Calculated properties

hydroxylated α-cristobalite SiO2(101) (single silanols, 4.9 OH/nm²), reaction O-Zr(NEtMe)3* + H2O + H2O → O-Zr(NEtMe)2(OH)* + HNEtMe + H2O (co-reactant's ligand exchange; following O-H* + Zr(NEtMe)4 → O-Zr(NEtMe)3* + HNEtMe; the grafted Zr is bonded to one O and one OH of the surface), cell area 1.63 nm² | r²SCAN+rVV10 (remark: not checked against measurements) | co-adsorption energy of both molecules before reaction (negative if bound) -1.37 eV | reaction energy (from the separated reactants to the separated products, at the best site found) -0.62 eV